Simulation summary

| Crystal | Case | Functional | Remark | Mean cation Bader charge in cation plane 7 [e] | Mean cation Bader charge in cation plane 8 [e] |
|---|---|---|---|---|---|
| a shorted capacitor of polar (Pca21) Hf0.5Zr0.5O2 (001) between RuAl(110) electrodes | 8 cation planes thick, ordered alloy, CsCl-type RuAl strained to fit the film, abrupt single-domain model, polarization counted from cubic fluorite, with 1/2 F added for each outermost cation at its top interface, polarized away from the top interface, planes counted from the interface that the polarization points away from | r²SCAN+rVV10 | not checked against measurements | 2.66 | 2.34 |
| a shorted capacitor of polar (Pca21) Hf0.5Zr0.5O2 (001) between Mo(110) electrodes | 8 cation planes thick, ordered alloy, bcc Mo strained to fit the film, abrupt single-domain model, polarization counted from cubic fluorite, with Mo in place of all the outermost cations and 1 O added for each outermost cation at its top interface, polarized toward the top interface, planes counted from the interface that the polarization points away from | r²SCAN+rVV10 | not checked against measurements | 2.65 | 1.87 |